Formula & Symmetry & Case & Method & Remark & Result \\
\hline
ZrSSe & P2/m & sheet, 3 layers & vdW-DF & - & VBM depth below vacuum 5.92 eV \\
B3P2As & Pmm2 & neutral As_B (site 3 of 4), 24-atom cell, from the pure elements & MS0 & doubtful & E_f 4.62 eV \\
ordered In0.5Al0.5N & Pna21 & (010) surface plane, 10.0 Å film & AM05 & doubtful: it includes the strain energy of another functional's geometry & surface formation energy 1.89 J/m^2 \\
Mn2LaGeSi & I4mm & - & r²SCAN & - & mean density of states in a window of roughly ±0.2 eV centred on E_F 0.614 states/eV per atom; degree of spin polarisation around E_F -52.84 %; largest local spin magnetic moment μ_spin 3.880 μB \\
Cu5Ag4 & C2/m & - & r²SCAN & - & formation energy per atom 0.07 eV atom⁻¹ \\
Zn4CdSeTe4 & Imm2 & (100) surface plane, 4.3 Å film & HSEsol & - & computed band gap 3.09 eV \\
beta-Ni2P2O7 & - & neutral V_O (site 1 of 3), 33-atom cell, from the pure elements & HSE & not the ground state & E_f 3.54 eV \\
VNbC & P3m1 & neutral v_Nb (site 1 of 3), 36-atom cell, from the pure elements & GGA-PBEsol & - & E_f 4.55 eV \\